DFT results

Q: What does PBEsol ΔSCF on r2SCAN+rVV10 geometries give for an S atom (in F4S, which has no bond to the surface; bonded to 4 F) of reacted SF6 (split into F4S (with no bond to the surface) and 2 × F (on Ti)) on TiN(111), with a full layer of NH in the places of the next N (coverage 1.08 per nm²) (remark: not checked against measurements; an idealized termination; other products may be lower; a charge-transfer final state, so the main line may lie higher)?
A: The core-level S 2p3/2 binding-energy shift (relative to S bonded to 6 F in gaseous SF6, after adding the adsorbate-free surface's work function) is -8.84 eV.

Q: What does harmonic transition-state theory on RPBE//rev-vdW-DF2 give for the reaction IrH(PF3)4* → IrH(PF3)3* + PF3* on Si-terminated IrSi(011) (axes b < a < c)?
A: The log10 of the backward rate constant in s⁻¹ (300 °C, per site at unit coverages) is -7.1 and the log10 of the reaction probability per collision from the gas (300 °C) is -16.4.

Task: estimate the HSE06-D3(BJ)//r2SCAN+rVV10 result for the reaction Pb* + 2 F* + TMEDA(g) → Pb vacancy + PbF2(TMEDA)(g) (TMEDA = tetramethylethylenediamine) at a top Pb atom (originally bonded to 7 F) on (111)-oriented β-PbF2 surface (1.35 nm² cell) (remark: not checked against measurements; the vacancy's form may be peculiar to r2SCAN+rVV10).
Answer: overall reaction energy per atom removed 1.85 eV

Task: estimate the DFT-r2SCAN result for Pca2₁ Hf0.5Zr0.5O2 ((011) film at -3% biaxial strain, one quasi-random Hf16Zr16O64 cell, uniform polarization reversal with oxygen crossing the cation planes, through Pbcm) (remark: not checked against measurements).
Answer: switching barrier 140.9 meV per formula unit and spontaneous polarization (half the charge switched along c) 66.0 μC/cm²

Q: What does r2SCAN with half a core hole give for an O atom (neighbours Zn at 2.02 Å (which has 4 O), In at 2.12 Å (5 O), In at 2.16 Å (5 O), Zn at 2.26 Å (4 O); 1.61 Å from the defect) at an O vacancy (charge +2; the missing O was bonded to 2 In and 2 Zn; nearest metals Zn at 2.1 Å, Zn at 2.2 Å, In at 2.3 Å, In at 2.8 Å and In at 3.3 Å) in a-In-Zn-O (cation ratio In:Zn = 1:1) (1 eV broadening, energy scale calibrated to ZnO's measured peak) (remark: not checked against measurements; a learned potential made the glass)?
A: The peak cross-section of the O K-edge absorption (the only peak) is 1.26 Mb.

Task: estimate the DFT-r2SCAN result for Ag [Fm-3m] (in shear on (110) along [001], other stresses relaxed) (remark: past the first instability in r2SCAN).
Answer: volume change (at 17.5% shear strain) 2.5 %, volume change (at 21% shear strain) 3.6 %, volume change (at 23% shear strain) 4.1 %, volume change (at 24.5% shear strain) 4.6 %, volume change (at 26.2% shear strain) 5.1 % and volume change (at 28% shear strain) 5.6 %

Task: estimate the optB88-vdW on rev-vdW-DF2 geometries result for an ordered monolayer of the amine C6H7N (R-NH2 → RNH2*, R = phenyl) on uncoated hexagonal La2O3 (0001) (4.99 molecules per nm², 2 per cell) (remark: not checked against measurements).
Answer: reaction energy per molecule (from the uncoated surface and the gas, negative if favourable) -1.01 eV

Q: What does harmonic transition-state theory on rev-vdW-DF2 give for the reaction Al(acac)I2* → AlI2* + acac* on Al/Cu-terminated η2-CuAl(001) (axes b < c < a) (acac: acetylacetonate) (remark: this method missed its lab check on barriers)?
A: The log10 of the forward rate constant in s⁻¹ (200 °C) is 6.5, the log10 of the forward rate constant in s⁻¹ (300 °C) is 8.0, the log10 of the forward rate constant in s⁻¹ (400 °C) is 9.1, the log10 of the backward rate constant in s⁻¹ (300 °C, per site at unit coverages) is 9.8 and the log10 of the reaction probability per collision from the gas (300 °C) is 0.0.